First-principles data

## Ag5Cu4 (P-3m1), (10-10) surface, 9.6 Å film
r2SCAN results
average DOS within approximately ±0.2 eV of the Fermi level: 0.266 states/eV per atom

## ZnGa2O4 (I4_1/amd), Cr-on-Zn substitution, 1-in-4 replacement
PBEsol results
remark: doubtful: two programs disagree under PBEsol
maximum atom-resolved spin moment: 3.454 μB

## Ra2MgF6 (I4/mmm), (100) facet, film 8.2 angstroms in thickness
PBEsol results
surface energy: 0.48 J/m2

## Sr2MgPd4Si3 (P-4m2), Pb-on-Si substitution (4-fold site), 1-in-12 replacement
PBEsol results
substitutional energy: 0.32 eV

## Pd3Tl2SeS (R3m)
r²SCAN+SOC results
V/N: 20.6 Å3/atom

## Pd2Al (I4/mmm), (100) surface, 13.2 Å film
r²SCAN+rVV10 results
calculated Eg: 0.00 eV

## LaFeAl2O6 (R3), neutral Al vacancy (site 1 of 2), 40-atom cell, from the pure elements
r2SCAN results
remark: not the ground state; doubtful
formation energy: 9.87 eV

## Sc4Pt2AgZn (R-3m), (11-20) surface, 11.6 Å film
HISS results
work function φ: 3.82 eV

## rutile-type ZrO2 (P4_2/mnm), neutral H at an interstitial site, 24-atom supercell
r2SCAN results
remark: doubtful
total spin moment ms of the cell: 0.009 μB
maximum atom-resolved spin moment: 0.001 μB

## Ti6IrGe2 (P-62m), neutral Ge antisite on the Ti site (14-fold site), 27 atoms per supercell, pure elements as reference
r²SCAN+D3(BJ) results
formation energy: 0.51 eV

## BaMoO3 (P63/mmc), neutral Ba vacancy (site 1 of 2), 40-atom cell, from the pure elements
optPBE-vdW results
remark: doubtful: it includes the strain energy of another functional's geometry
formation energy: 4.82 eV

## Ca2TiPt3Si4 (P-4m2)
r²SCAN+D3(BJ)-ATM results
average DOS within approximately ±0.4 eV of the Fermi level: 0.446 states/eV per atom

## CaP3 (C2/m), (100) facet, film 7.9 angstroms in thickness
HSE12s results
calculated direct band gap: 0.373 eV

## W7Ag (Cmmm), (100) surface, 7.9 Å film
rev-vdW-DF2 results
work function φ: 4.38 eV

## Ru5Ni2Al7 (P4/mmm)
PBEsol results
formation energy: -0.66 eV atom⁻¹

## YCdAl (Cmcm)
BEEF-vdW results
calculated Eg: 0.00 eV

## ZnTeMoO6 (P2_12_12), ultrathin sheet, 2L
HSE06+D3 results
cleaving energy: 0.39 J/m2

## Cs2GeClBr5 (I4mm), Sn substituting for Ge, 1 in 4
PBEsol results
substitutional energy: -1.04 eV

## Cs2Sb2Al2O7 (P-3m1)
rSCAN results
calculated direct band gap: 4.083 eV

## Mg2Hg3Zn2Te7 (P1), Al-on-Zn substitution (site 1 of 2), 1-in-4 replacement
HSE06 results
remark: doubtful: it includes the strain energy of another functional's geometry
substitutional energy: 1.03 eV

## YScCu (I4mm), (110) facet, film 14.1 angstroms in thickness
HSE06 results
remark: doubtful: it includes the strain energy of another functional's geometry
surface energy: 1.09 J/m2

## RaPo (Fm-3m), (110) facet, film 12.9 angstroms in thickness
r2SCAN results
surface energy: 0.50 J/m2

## Rb3CrH6 (Fm-3m), neutral Cr vacancy, 40-atom cell
PBEsol results
average displacement of first-nearest-neighbor atoms away from the defect site: -0.733 Å
displacement d_max of the most displaced host atom: 2.353 Å

## Rb2TlInI4 (P2/m), Te-on-I substitution (next to 2 In, 3 Rb and 1 Tl), 1-in-16 replacement
B3PW91 results
calculated largest gap near EF: 2.049 eV
total spin moment ms of the cell: 1 μB
maximum atom-resolved spin moment: 0.275 μB